Calculated properties

Compound & Space group & Case & Theory & Remark & Result \\
\hline
cubic Si & Fd-3m & brittle cleavage along a (111) sheet of In solutes occupying Si lattice sites, In coverage 1.95 atoms nm⁻² or 1 per 4 primitive 1×1 cells, no net cell charge, cleavage through a 2.36 Å interlayer gap & PBEsol on rescaled r²SCAN geometries & not checked against measurements; may depend on the slab's thickness; less certain, as the guest may lift the face's reconstruction & change in the relaxed work of separation per In atom (its segregation energy from the crystal to the new surface, negative if it embrittles) -1.32 eV; relative change in the relaxed work of separation (from the pure crystal's) -14.5 %; relaxed work of separation (both faces together) 2.42 J/m² \\
hexagonal Co & P6$_3$/mmc & brittle cleavage along a (0001) sheet of In solutes occupying Co lattice sites, In coverage 4.78 atoms nm⁻² or 1 per 4 primitive 1×1 cells, no net cell charge, cleavage through a 1.98 Å interlayer gap & DFT-PBEsol & this method missed its lab check & change in the relaxed work of separation per In atom (its segregation energy from the crystal to the new surface, negative if it embrittles) -2.28 eV; relative change in the relaxed work of separation (from the pure crystal's) -34.5 % \\
cubic Au & Fm-3m & brittle cleavage along a (111) sheet of In solutes occupying Au lattice sites, In coverage 3.39 atoms nm⁻² or 1 per 4 primitive 1×1 cells, no net cell charge, cleavage through a 2.38 Å interlayer gap & RPBE on rescaled r²SCAN geometries & the same calculation in r2SCAN missed its lab check & change in the relaxed work of separation per In atom (its segregation energy from the crystal to the new surface, negative if it embrittles) -0.47 eV; relative change in the relaxed work of separation (from the pure crystal's) -22.7 % \\